{"formula": "SiMe3(NH2) adsorbed on bare Cu(111)", "case": "molecular adsorbate, areal density 1.14 nm⁻²", "xc": "vdW-DF2", "minimum N-Cu distance between adsorbate N and surface Cu [Å]": 2.31}
{"formula": "CH2N* on Si-terminated IrSi(011) (setting with b < a < c)", "xc": "rev-vdW-DF2", "nearest surface Si distance from adsorbate N [Å]": 1.74, "r_max(C–H), adsorbate-internal bonds [Å]": 1.11, "length of the C–N bond in the adsorbed state [Å]": 1.27}